compound  space group  case  method  remark  result
Zr transport along the coincidence interface of Cu(111) with Ru(0001)  -  matched at 13:12 surface cells, rotated by 16.1°, Ru strained by -2.7% and -2.7%  RPBE  the same calculation in r2SCAN missed its lab check; an idealized interface  activation energy for diffusion along [-101] (including any defect formation energy) 1.37 eV; activation energy for diffusion along [1-21] (including any defect formation energy) 1.37 eV; activation energy difference relative to bulk diffusion, along the easiest direction -0.01 eV; activation energy of the triple product sδD_gb minus that of bulk diffusion (easiest direction) -1.07 eV
cation-codoped polar orthorhombic Hf0.5Zr0.5O2 containing Mg (6.25% of cation sites) and W (6.25% of cation sites)  -  stress-free, one quasi-random Hf14Zr14Mg2W2O64 cell, lowest unconstrained path found for polarization reversal in 32 formula units  r2SCAN+rVV10  -  transition-state cell volume normalised by the number of cation sites 33.62 Å^3; theoretical electronic band gap (at the transition state) 3.20 eV
CF2C(O)CC(CF3)O* → CF2C(O)CC(CF2)O* + F* on Al/Cu-terminated η2-CuAl(001) (axes b < c < a)  -  -  rev-vdW-DF2  not checked against measurements  Δ_rE for separately adsorbed species -1.25 eV
regular aluminum–oxygen bond near the interface of Al2O3 on GaN(0001)  -  1.1 Å into the amorphous Al2O3 from interface 2, the N face, (000-1), of GaN against Al2O3, total charge 0, reaction: among the atoms of Al-O + HF, a step that breaks Al-O and O-H and forms Al-O and O-H  RPBE  one path at one site in one model; a more direct path may be much lower; more than one step, with one saddle converged; not checked against measurements  E_a,fwd 2.09 eV; reverse energy barrier 1.72 eV
V_O–F pair near the Al2O3/In0.5Ga0.5As(110) heterointerface  -  0.3 Å into the amorphous Al2O3 from interface 1, the upper (110) face of In0.5Ga0.5As against Al2O3  HSE06  one site in one model; shallow levels aren't counted  stable charge state for E_F from E_V to E_C in In0.5Ga0.5As 1 e
tetragonal (P42/nmc) ZrO2 with Tb on 6.25% of the cation sites and compensating vacancies on 1.56% of the O sites  -  stress-free, one quasi-random Zr30Tb2O63 cell  HSE06 on r2SCAN+rVV10 geometries  the same calculation in r2SCAN+rVV10 missed its lab check  total energy difference with respect to the polar Pca2_1 polymorph 5.4 meV per formula unit
Si–O bond cleavage by aqueous H2PO4⁻ at Si(OH)2-O in the Si(OH)2O(SiH2O) ring (a cluster model of strained SiO2)  -  3 further explicit waters, etchant at 1 mol/L, associative path  PBE0-D3(BJ)/SMD//B3LYP-D4  this method missed its lab check  relative Gibbs energy of the pre-reactive complex (25 °C, separated reactants as zero) -7.2 kJ/mol; relative Gibbs energy of TS1 (Si-O formation, 25 °C, separated reactants taken as zero) 2.8 kJ/mol; Gibbs free energy of the intermediate (adduct) relative to the separated reactants at 25 °C -18.4 kJ/mol; ΔG‡(TS2) with respect to the separated reactants for Si–O bond scission at 25 °C -8.7 kJ/mol; Gibbs free energy of the product complex relative to the separated reactants at 25 °C -99.8 kJ/mol
gaseous In(NHMe)  -  name: (methylamido)indium  G0W0@ωB97X-D3(BJ)//ωB97X-D3(BJ)  not checked against measurements  E_B of occupied level 8 (numbered from the HOMO, degenerate levels grouped) 23.9 eV; E_B of occupied level 9 (numbered from the HOMO, degenerate levels grouped) 26.1 eV
HF attack on an Al(OH)2(H2O)-PH2 cluster representing AlP with Al–P bond rupture in aqueous medium  -  3 further explicit waters, etchant at 1 mol/L, a path on which the metal first binds the new group  LC-ωPBE-D3(BJ)/SMD//B3LYP-D4  this method missed its lab check; no saddle was found, so a constrained structure stands in for it; includes the metal's uptake of water; the metal may hold too few waters  Gibbs free energy of TS3 (Al-P bond cleavage) relative to the separated reactants at 25 °C -96.0 kJ/mol
added boron atom in amorphous Ti42Si8N50  -  mean over cells, without zero-point energy  PBEsol on rescaled r2SCAN geometries  not checked against measurements; a most stable site has a host atom moved to another place, and a lower one may have been missed; the glass itself settled at a site, which makes this unsure; a cell of the glass isn't fully settled; the settled glass's own saddles weren't calculated, which makes the barrier unsure; an unconverged hop may be higher; for H in metallic glasses such barriers are mostly above the measured ones; a learned potential made the glass  diffusion activation energy E_D 2.94 eV
Ge(111) with 100% of its topmost atoms present as Ge–H (one H each)  -  band of the symmetric C-H stretch of CH3 bonded to N (6 modes per cell) at the reacting site after the step Ge-H* + Hf(NMe2)4 → Ge-Hf(NMe2)3* + HNMe2, 1.2 nm² cell  r2SCAN+rVV10  the product may have lower forms  lowest harmonic frequency in the band 2932 cm-1; harmonic wave number of the uppermost mode in the band 2953 cm-1
the reaction CH3CH2OH* → CH3CHOH* + H* on Ru(0001) precovered with 1.9 (Cp) per nm²  -  1.59 nm² cell  rev-vdW-DF2  -  C-H bond length in the transition state (breaking bond) 1.49 Å; magnitude of the imaginary vibrational wavenumber at the saddle point, slab kept rigid 946 cm-1; q_ads(TS), net Bader charge -0.18 e; ZPVE correction to the forward barrier height -0.17 eV
gaseous Ge(CH2tBu)Cl3  -  name: trichloro(neopentyl)germane  binary-encounter-Bethe (BEB) theory on G0W0 levels//ωB97X-D3(BJ)  this method missed its lab check  peak total electron-impact ionisation cross-section 27.3 Å²
reaction in which H2O2 oxidizes the Si-Si bond of the silicon model cluster SiF3-SiH2F in water  -  3 further explicit waters, etchant at 1 mol/L, multistep oxidation  DLPNO-CCSD(T)/CBS//B3LYP-D4 plus ωB97M-V/SMD solvation  this method missed its lab check  overall free-energy barrier ΔG‡ (25 °C, largest climb from the reactants or any earlier minimum) 44.1 kJ/mol; log₁₀(k_TST/s⁻¹) per bond (25 °C, [etchant] = 1 M) 5.1
bare Cu(110)  -  ordered monolayer of the thiol C10H5F17S (R-SH → RS* + ½ H2, R = 1H,1H,2H,2H-perfluorodecyl), 3.72 molecules per nm², 2 per cell  rev-vdW-DF2  without the metal adatoms that real thiolates bind  number of gauche defects in the chains 0 per cell; average number of molecule–surface bonds 3.5 per molecule; average S(molecule)–Cu(surface) bond distance 2.41 Å
bromellite (beryllia)  -  fluorine at the oxygen position (FO), net spin 0 μB at charge -1 and 1 μB at charge -2  HISS + one-dimensional multiphonon theory with HSE06 coupling  one charge is never the lowest (negative U); such values missed their lab check badly, and real capture can be far faster  direct non-radiative multiphonon capture cross-section for electrons at 300 K, defect initially in charge state -1 3.5e-21 cm²
the reaction Mo(CH2CHCH2)4* → Mo(CH2CHCH2)3(CH2CHCH)* + H* on Mo(110) precovered with 9.1 NH per nm²  -  1.75 nm² cell  harmonic transition-state theory on RPBE//rev-vdW-DF2  the layer rearranges into a higher form than its reference, and a lower one may exist; the layer has a lower arrangement that the search missed; a lower path may have been missed; may be too fast, as any rise to the separated fragments isn't counted; the reactant is unbound in this method, so this means little  base-10 logarithm of the forward reaction rate constant in s⁻¹ at 200 °C 4.3; base-10 logarithm of the forward reaction rate constant in s⁻¹ at 300 °C 5.9; base-10 logarithm of the forward reaction rate constant in s⁻¹ at 400 °C 7.1
free-standing GaTe monolayer with an Ni adatom  -  -  rev-vdW-DF2  the same atoms are lower as another defect; not checked against measurements  defect formation energy in the neutral charge state, with the Ni chemical potential set by fcc Ni 1.61 eV
wurtzite AlN  P63mc  Sc on Al's site next to Ti on Al's site, charge 0, spin 1/2, about Cs symmetry, nucleus: Ti with 4 N at 1.96 to 2.04 Å, part of the defect and with the most spin  DD-PBE0 on HSE06 geometries  not checked against measurements  e²qQ/h of ⁴⁷Ti -33.7 MHz
H2* dissociation to 2 H* on CH2CHCH2/Ir(211) at a coverage of 1.8 CH2CHCH2/nm²  -  1.09 nm² cell  RPBE//rev-vdW-DF2  it may split as it lands; the saddle is mainly another motion than the bond's breaking  reaction barrier measured from the adsorbed reactant 0.34 eV
amorphous In-Ga-Zn-O (In:Ga:Zn = 10:1:1)  -  In atom (bonded to 5 O; to 6 O without the defect; 2.31 Å from the defect) at an O vacancy (charge 0; the missing O was bonded to 2 In and 1 Ga; nearest metals Ga at 1.5 Å, In at 1.6 Å, In at 2.3 Å, In at 3.2 Å and In at 3.5 Å)  LAK on r2SCAN geometries  such values missed their lab check, which had only other elements; a learned potential made the glass  QCC C_Q for In-115 226 MHz
amorphous In-Zn oxide (In:Zn = 2:1)  -  In atom (bonded to 6 O at 2.07 to 2.38 Å) (the higher in coupling of 2 such), defect-free, quenched sample 7  HSE06 on r2SCAN geometries  such values missed their lab check, which had only other elements; a learned potential made the glass; the sign means little, as η is near 1  QCC C_Q for In-115 256 MHz
amorphous SiO2 with 4.1 OH per nm²  -  reaction O-H* + O-Ge(OH)3* → (O)2Ge(OH)2* + H2O (condensation; following O-H* + GeCl4 → O-GeCl3* + HCl and then O-GeCl3* + H2O → O-GeCl2(OH)* + HCl and then O-GeCl2(OH)* + H2O → O-GeCl(OH)2* + HCl and then O-GeCl(OH)2* + H2O → O-Ge(OH)3* + HCl; the grafted Ge is bonded to one O of the surface), 1.45 nm² cell  r2SCAN+rVV10  one patch of a glass that a learned potential made  slab HOMO energy vs. vacuum after reaction (any gas-phase product removed) -8.28 eV; vacuum-referenced LUMO level of the slab after the step and desorption of any gaseous product -2.07 eV; μ_after − μ_before for the surface in this step (per cell, outward component, without any gaseous product) 0.17 e Å
(2×1) Si(001) with H termination everywhere else  -  band of the umbrella of GeH3 bonded to Si (mixed with the umbrella of GeH3 bonded to Ge; one mode per cell) at the reacting site after the step Ge2H6(g) → GeH3* + GeH3* (at the two atoms of one dimer (bare Si and bare Ge)), 2.4 nm² cell  r2SCAN+rVV10  the product may have lower forms  proportion of the band due to the named motion 66 %
oxygen vacancy near the a-Al2O3/β-Ga2O3(-201) interface  -  3.1 Å into the amorphous Al2O3 from interface 1, at a site bonded to 3 Al  HSE06  one site in one model; one charge is only metastable; a lower structure may be missing; this method missed its lab check; includes rebonding  vertical level above valence band of β-Ga2O3 (charge +1 to +2) 2.40 eV; E_rel (q: +1 → +2, after the vertical transition) 2.77 eV; ΔQ between the relaxed geometries of charge states +2 and +1 6.1 amu^½ Å
amorphous In-Ga-Zn oxide (In:Ga:Zn = 1:3:2)  -  O atom (neighbours Ga at 1.85 Å (which has 4 O), Ga at 1.90 Å (4 O), Zn at 1.92 Å (4 O); 2.28 Å from the defect) at an O vacancy (charge 0; the missing O was bonded to 1 In, 1 Ga and 2 Zn; nearest metals In at 1.5 Å, Zn at 1.8 Å, Ga at 2.0 Å, Zn at 2.5 Å and Ga at 3.6 Å), 1 eV broadening, energy scale calibrated to ZnO's measured peak  r2SCAN with half a core hole  such values missed their lab check; a learned potential made the glass  O K-edge absorption threshold (taken at a cross-section of 0.25 Mb) 532.16 eV; intensity-weighted mean energy of the O K-edge absorption (528–548 eV) 538.95 eV; photon energy of the 1st of 2 absorption maxima at the oxygen K edge 536.7 eV; O K-edge photoabsorption peak location (no. 2 of 2) 541.5 eV
gas-phase ligand-exchange reaction WHCl5 + BH3 → WH2Cl4 + BH2Cl  -  -  ωB97M-V//ωB97X-D3(BJ) (ωB97X-V for some structures)  not checked against measurements  singlet TS enthalpy at 298 K with respect to the isolated reactants (step 2 of 2) -68.0 kJ/mol
(-111)-oriented monoclinic ZrO2 after surface hydroxylation (4.5 × 10¹⁴ OH/cm² in bridging sites)  -  intact adsorbed PH3, coverage 0.75 per nm²  r2SCAN on r2SCAN+rVV10 geometries  -  adsorbate-induced vacuum level shift relative to the adsorbate-free surface -0.28 eV
iPrOH adsorbed on a free monolayer of WS2  -  coverage 0.72 per nm², intact  r2SCAN+rVV10  -  substrate deformation energy E_def,sub 0.00 eV; molecular deformation energy on adsorption 0.00 eV; interaction energy of the deformed adsorbate and surface -0.33 eV; ΔE_c,nl on adsorption (nonlocal dispersion term) -0.23 eV
rhodium metal  Fm-3m  in shear on (110) along [1-10], other stresses relaxed  r2SCAN  not checked against measurements; run without spin, though a magnetic state lies lower at the highest stress; in r2SCAN an instability sets in before the peak  engineering shear strain at peak shear stress 22.5 %
β-gallium(III) oxide  C2/m  lithium–iron complex (Li_i–Fe_Ga), charge +1, spin 5/2, on the Ga site with 6 O at a mean 2.00 Å, about C1 symmetry, nucleus: O with 3 Ga at 1.86 to 2.11 Å and 1 Fe at 2.05 Å, 2.05 Å from the atom with the most spin  HSE06  -  ¹⁷O Fermi contact term -10.1 MHz; ¹⁷O dipolar hyperfine coupling T (A∥ = a_iso + 2T) -2.89 MHz; ¹⁷O nuclear quadrupole coupling e²Qq/h -2.67 MHz; quadrupole asymmetry parameter 0.28; net spin within the atom's Voronoi cell 0.089 electrons; atomic s spin population ρ_s (PAW sphere) 0.006 electrons
TS2 of acidic (H3O⁺) aqueous hydrolysis of the Si–N bond, Si(NH2)3–NH2 Si3N4 model cluster  -  2 further explicit waters, etchant at 1 mol/L, associative path; at this point: 3 H transfers  ωB97M-V/SMD//B3LYP-D4  -  Si-N Wiberg bond order (bond to the leaving group) 0.66; IAO partial charge of the central Si 1.72 e; IAO-derived partial atomic charge on the N being displaced -0.98 e